Calculated properties

According to PET-MAD-S 1.6 (machine-learned potential), the neutral Zr vacancy (site 1 of 2) in PdZrAs [P6<sub>3</sub>/mmc] (36-atom supercell, referenced to the pure elements) has a defect formation energy of 2.14 eV. According to DFT (r2SCAN), the neutral Fe vacancy (next to 4 Fe and 4 Ni) in inverse Heusler GaNiFe<sub>2</sub> (32-atom supercell, referenced to the pure elements) has a defect formation energy of 1.23 eV. According to hybrid DFT (HSE06), neutral interstitial Ag in AgNaO [Cmme] (24-atom supercell, referenced to the pure elements) (remark: doubtful: it includes the strain energy of another functional's geometry) has a defect formation energy of 3.72 eV. At the DFT (r2SCAN) level, the neutral Co vacancy (next to 12 Co) in GaCo<sub>7</sub> [Fm-3m] (32-atom supercell, Ga-rich conditions) shows a defect formation energy of 1.96 eV.